First-principles data

According to DFT (r2SCAN), Al$_{2}$AgGe$_{2}$As$_{5}$ in C2 has a net moment of 0.00 μB per atom. At the hybrid DFT (HSE06) level, LaSiP3 in Pna21 shows a calculated band gap of 1.08 eV.